{"formula": "AsSTe", "sg": "C2/m", "xc": "PBEsol", "remark": "doubtful", "lattice constant a [Å]": 15.34}